First-principles data

[r2SCAN] CaAg2Sn2 (space group C2/m): average Bader volume of Ca = 16.2 Å³, average Bader volume of Ag = 23.3 Å³, average Bader volume of Sn = 29.8 Å³
[r2SCAN] Y6InS4 (space group Cmcm): dNN(Y–S) = 2.71 Å, dNN(Y–In) = 3.09 Å
[r2SCAN] SrMg4Au (space group Pmma): width of the hyperbolic frequency range = 0.00 eV, average interband ε₂ between 800 and 2500 nm = 37
[r2SCAN] La2Ru3RhGe4 (space group P-4m2), 99Ru Mössbauer spectrum: site-averaged isomer shift δIS (rel. to Ru metal) = -0.46 mm/s
[r2SCAN] NdZnIn (space group P63/mmc): neodymium 5d occupation number per atom = 2.3, centroid of the occupied Nd 5d PDOS (EF = 0) = -1.77 eV, zinc 3d occupation number per atom = 9.9, centroid of the occupied Zn 3d PDOS (EF = 0) = -7.30 eV, indium 5s occupation number per atom = 1.3, centroid of the occupied In 5s PDOS (EF = 0) = -5.72 eV
[r2SCAN] Zr2TlC (zirconium thallium carbide) (space group P63/mmc): DOS at the Fermi level = 0.28 per eV per atom
[r2SCAN+U] Ba2LaMoO6 (space group C2/m): Vzz at the Ba nucleus = -3.56 ×10²¹ V/m², electric field gradient asymmetry η at the barium nucleus = 0.29, Ba quadrupolar coupling magnitude = 20.3 MHz, Ba NQR frequency ν_NQR (highest line) = 10.3 MHz, Vzz at the La nucleus = -6.92 ×10²¹ V/m², electric field gradient asymmetry η at the lanthanum nucleus = 0.78
[r2SCAN] HfSnO4 (space group Cmmm): C44 = 96.6 GPa, C55 = 111 GPa, C66 = 41.1 GPa
[r2SCAN] KNaTiO3 (space group C2/c): c-axis electron effective mass = 3.8 mₑ, electron effective mass perpendicular to the bc plane = 4.2 mₑ, conduction-band effective mass along b = 36 mₑ
[r2SCAN] Ti2Au3Zn (space group P-3m1): heat of formation = -0.38 eV atom⁻¹
[r2SCAN] Ti4Co3Ir (space group R-3m): incompressibility = 181 GPa
[r2SCAN+rVV10] C14H9Cl3N2 (space group P-1): average Bader charge of C = 0.18 e, average Bader charge of H = 0.08 e, average Bader charge of N = -1.26 e, average Bader charge of Cl = -0.24 e
[r2SCAN] LaPtIn2 (space group Cmcm): ρλ along the worst axis = 36.9 ×10⁻¹⁶ Ω m²
[r2SCAN] PtTi3Se6 (space group R-3): absorption cross section per unit volume of a small sphere in water from 400 to 700 nm = 16 μm²/μm³, absorption cross section per unit volume of a small sphere in water from 700 to 1350 nm = 8.1 μm²/μm³
[r2SCAN] orthorhombic barium orthosilicate (space group Pnma): mh* along a = 1.6 mₑ, b-axis hole effective mass = 9.2 mₑ, hole mass parallel to the c-axis = 23 mₑ
[r2SCAN] La2CuAl3 (space group P63/mmc): lanthanum 5d occupation number per atom = 2.5, centroid of the occupied La 5d PDOS (EF = 0) = -2.00 eV, lanthanum 4f occupation number per atom = 0.2, centroid of the occupied La 4f PDOS (EF = 0) = -1.32 eV, copper 3d occupation number per atom = 9.7, centroid of the occupied Cu 3d PDOS (EF = 0) = -3.10 eV